| crystal | system | theory | remark | result |
|---|---|---|---|---|
| gas-phase reaction TaCl4(NHEt) → TaCl4(NH2) + C2H4 | - | ωB97M-V//PBE0-D3(BJ) in PySCF | not checked against measurements | single-step barrier height in enthalpy at 298 K 273.9 kJ/mol |
| dissociation of [Zr(C3H2O4)(OH)2(H2O)4] into [Zr(C3H2O4)(OH)3(H2O)]⁻, H⁺ and 2 H2O in water | ligand, in any protonation state: malonate | PBE0-D3(BJ)/SMD//B3LYP-D4 with 12 explicit outer waters | the same calculation in ωB97M-V/SMD missed its lab check; the method's mean absolute error on like measurements is 2.2 log units | negative base-10 logarithm of the acid dissociation constant at 25 °C 1.4 |